Calculated properties

r2SCAN+rVV10 with HSE06 band edges predicts that Cmcm TiSi2(021) on R-3m RbDyO2(10-14) (remark: this method failed a lab check: a barrier's change between two metals on one substrate; 4f levels left out) has a Schottky barrier Φn of 1.30 eV and a Schottky barrier Φp of 3.73 eV.
a dielectric-dependent hybrid + SOC gives the interface of β-Ga2O3 with β-AlGaO3, (010) orientation, at the in-plane lattice constant of β-Ga2O3 (remark: this method failed a lab check: barrier for holes) a hole barrier from the first layer into the second layer of 0.017 eV.
r2SCAN+rVV10 predicts that Pnnm CrB4(101) on R-3m KLaO2(10-14) (remark: this method failed a lab check: work of separation) has an interfacial work of separation of 1.12 J m-2.
a dielectric-dependent hybrid + SOC predicts that PbZrO3/SrZr0.75Ti0.25O3 on SrZr0.75Ti0.25O3(001) has a hole barrier from the first layer into the second layer of 1.070 eV, a computed band gap Eg of the first layer of 3.429 eV and a computed band gap Eg of the second layer of 4.709 eV.
HSE06 with r2SCAN's spin-orbit shift predicts that WTeSe on MgAl2Se4 has a computed band gap Eg of the bottom layer of 2.101 eV and a computed band gap Eg of the top layer of 1.493 eV.
r2SCAN+rVV10 predicts that the F-43m GaSb(110)/Fd-3m La2Hf2O7(110) interface has an interfacial work of separation of 0.50 J m-2, a shortest interatomic distance across the interface of 1.89 angstrom and an interface dipole of 1.37 eV.
r2SCAN+rVV10 predicts that the Pnma Sn2S3(101)/Fd-3m Si(110) interface has an interfacial work of separation of 0.59 J m-2, a shortest interatomic distance across the interface of 2.35 angstrom and an interface dipole of -0.96 eV.
r2SCAN+rVV10 predicts that Ce(001)/HfC(001) (rock salt structure) has an interfacial work of separation of 2.68 J m-2, an adhesion energy Wad (capped at twice the metal's surface energy) of 2.68 J m-2, a contact angle of 33 deg and an equilibrium interface separation deq of 2.47 angstrom.
r2SCAN+rVV10 gives the P21/m MoTe2(001)/P63/mmc C(0001) interface an interfacial work of separation of 0.32 J m-2, a shortest interatomic distance across the interface of 3.57 angstrom and a V_CPD of 0.36 eV.
r2SCAN+rVV10 with HSE06 band edges gives R-3c AlF3(0001) covered by P4/mmm NbIr(101) (remark: this method failed a lab check: a barrier's change between two metals on one substrate) a Schottky barrier Φn of 4.25 eV and a Schottky barrier Φp of 6.50 eV.
r2SCAN predicts that Pt in place of Au at the interface of Au(001) on β-Ga2O3(100) (2.83×10¹⁴ per cm²) (remark: an idealized interface; this method failed its lab check on Si and Ge) has an electron Schottky barrier height of 0.18 eV and a barrier height for hole injection from the contact of 2.85 eV.
r2SCAN+rVV10 with HSE06 band edges predicts that F-43m AlAs(110) on P-1 Nb2Se9(010) has a hole barrier from the film into the substrate of -0.11 eV and an electron barrier from the substrate into the film of 0.39 eV.
r2SCAN+rVV10 gives the I4/mmm WSi2(101)/Cmc21 Al4CO4(010) interface (remark: this method failed a lab check: work of separation) an interfacial work of separation of 1.15 J m-2.
r2SCAN+rVV10 with HSE06 band edges predicts that Pm-3m Rb3AuO(110) covered by Pm-3m ScPd3(110) (remark: this method failed a lab check: a barrier's change between two metals on one substrate) has a Schottky barrier Φn of -0.25 eV and a Schottky barrier Φp of 1.22 eV.
r2SCAN+rVV10 with HSE06 band edges gives Ia-3 Gd2O3(110) covered by Im-3m Nb(110) (remark: this method failed a lab check: a barrier's change between two metals on one substrate; 4f levels left out) a Schottky barrier Φn of 1.14 eV and a Schottky barrier Φp of 4.25 eV.
r2SCAN+rVV10 gives the Pnma CaSnO3(001)/P-4m2 InGaP2(100) [zincblende (110)] interface an interfacial work of separation of 1.46 J m-2, a shortest interatomic distance across the interface of 1.89 angstrom and an interface dipole of -0.76 eV.